Hf2Si (P-62m) was studied in r2SCAN, where its electron occupation of the 5d subshell per hafnium atom equals 3.1, its occupied Hf 5d band centre relative to EF equals -1.84 eV, its electron occupation of the 3p subshell per silicon atom equals 3.0 and its occupied Si 3p band centre relative to EF equals -2.96 eV.
Within r2SCAN, Sc2Ni9Cu (P4/mmm) is found to have an electron occupation of the 3d subshell per scandium atom of 2.1, an occupied Sc 3d band centre relative to EF of -2.60 eV, an electron occupation of the 3d subshell per nickel atom of 8.9, an occupied Ni 3d band centre relative to EF of -1.92 eV, an electron occupation of the 3d subshell per copper atom of 9.7 and an occupied Cu 3d band centre relative to EF of -2.90 eV.
Within r2SCAN, Li2O2 (Pnma) is found to have an electron occupation of the 2p subshell per oxygen atom of 4.7 and an O 2p-band center vs. VBM (occupied states) of -3.63 eV.
BiRuSe (P21/c) was studied in r2SCAN, where its electron occupation of the 6s subshell per bismuth atom equals 1.8, its Bi 6s-band center vs. VBM (occupied states) equals -10.86 eV, its electron occupation of the 6p subshell per bismuth atom equals 3.0, its Bi 6p-band center vs. VBM (occupied states) equals -2.85 eV, its electron occupation of the 4d subshell per ruthenium atom equals 7.4 and its Ru 4d-band center vs. VBM (occupied states) equals -2.12 eV.
Within r2SCAN, TlV3O6(SeO3)2 (P63) is found to have an electron occupation of the 6s subshell per thallium atom of 1.9, a Tl 6s-band center vs. VBM (occupied states) of -2.31 eV, an electron occupation of the 6p subshell per thallium atom of 0.4, a Tl 6p-band center vs. VBM (occupied states) of -2.83 eV, an electron occupation of the 3d subshell per vanadium atom of 2.9 and a V 3d-band center vs. VBM (occupied states) of -3.20 eV.
Within r2SCAN, CrSbSe (P21/c) is found to have an electron occupation of the 4p subshell per selenium atom of 4.6 and a Se 4p-band center vs. VBM (occupied states) of -3.88 eV.
Within r2SCAN, Ca2NF (R-3m) is found to have an electron occupation of the 2p subshell per nitrogen atom of 4.9, a N 2p-band center vs. VBM (occupied states) of -0.50 eV, an electron occupation of the 2p subshell per fluorine atom of 5.8 and a F 2p-band center vs. VBM (occupied states) of -6.28 eV.
La2Pt3CuSb4 (P-4m2) was studied in r2SCAN, where its electron occupation of the 5d subshell per lanthanum atom equals 2.2, its occupied La 5d band centre relative to EF equals -2.77 eV, its electron occupation of the 4f subshell per lanthanum atom equals 0.2, its occupied La 4f band centre relative to EF equals -1.77 eV, its electron occupation of the 5d subshell per platinum atom equals 9.1 and its occupied Pt 5d band centre relative to EF equals -3.97 eV.
Cs3La(AsO4)2 (P-3m1) was studied in r2SCAN, where its electron occupation of the 5p subshell per cesium atom equals 5.9, its Cs 5p-band center vs. VBM (occupied states) equals -6.44 eV, its electron occupation of the 5d subshell per lanthanum atom equals 1.2, its La 5d-band center vs. VBM (occupied states) equals -2.88 eV, its electron occupation of the 4f subshell per lanthanum atom equals 0.2 and its La 4f-band center vs. VBM (occupied states) equals -1.77 eV.
C12H8Eu2N4O14 (C2/c) was studied in r²SCAN+rVV10, where its electron occupation of the 2p subshell per oxygen atom equals 4.7, its O 2p-band center vs. VBM (occupied states) equals -3.22 eV, its electron occupation of the 2p subshell per nitrogen atom equals 3.6, its N 2p-band center vs. VBM (occupied states) equals -4.75 eV, its electron occupation of the 1s subshell per hydrogen atom equals 0.5 and its H 1s-band center vs. VBM (occupied states) equals -6.96 eV.
LaCeN2I (P21/m) was studied in r²SCAN+rVV10, where its electron occupation of the 5d subshell per lanthanum atom equals 1.6, its La 5d-band center vs. VBM (occupied states) equals -2.17 eV, its electron occupation of the 4f subshell per lanthanum atom equals 0.2, its La 4f-band center vs. VBM (occupied states) equals -1.16 eV, its electron occupation of the 5d subshell per cerium atom equals 1.9 and its Ce 5d-band center vs. VBM (occupied states) equals -2.40 eV.
PbPtH2F8 (C2/m) was studied in r²SCAN+rVV10, where its electron occupation of the 1s subshell per hydrogen atom equals 0.3, its H 1s-band center vs. VBM (occupied states) equals -7.66 eV, its electron occupation of the 2p subshell per fluorine atom equals 5.5 and its F 2p-band center vs. VBM (occupied states) equals -3.97 eV.
Within r2SCAN, Ca2Pd4AlGe3 (P-4m2) is found to have an electron occupation of the 4d subshell per palladium atom of 9.3, an occupied Pd 4d band centre relative to EF of -3.71 eV, an electron occupation of the 3p subshell per aluminum atom of 2.2, an occupied Al 3p band centre relative to EF of -3.22 eV, an electron occupation of the 4s subshell per germanium atom of 1.5 and an occupied Ge 4s band centre relative to EF of -8.91 eV.
CaCo3(P2O7)2 (P21/c) was studied in r²SCAN+U, where its electron occupation of the 3d subshell per cobalt atom equals 7.2, its Co 3d-band center vs. VBM (occupied states) equals -2.36 eV, its electron occupation of the 3p subshell per phosphorus atom equals 1.1, its P 3p-band center vs. VBM (occupied states) equals -6.15 eV, its electron occupation of the 2p subshell per oxygen atom equals 5.1 and its O 2p-band center vs. VBM (occupied states) equals -3.81 eV.
Nb2RhIr9 (P4/mmm) was studied in r2SCAN, where its electron occupation of the 4d subshell per niobium atom equals 4.1, its occupied Nb 4d band centre relative to EF equals -3.75 eV, its electron occupation of the 4d subshell per rhodium atom equals 8.2, its occupied Rh 4d band centre relative to EF equals -3.15 eV, its electron occupation of the 5d subshell per iridium atom equals 7.8 and its occupied Ir 5d band centre relative to EF equals -3.64 eV.
Sc2InGa (Pmma) was studied in r2SCAN, where its electron occupation of the 4s subshell per gallium atom equals 1.3, its occupied Ga 4s band centre relative to EF equals -6.71 eV, its electron occupation of the 4p subshell per gallium atom equals 2.4 and its occupied Ga 4p band centre relative to EF equals -2.64 eV.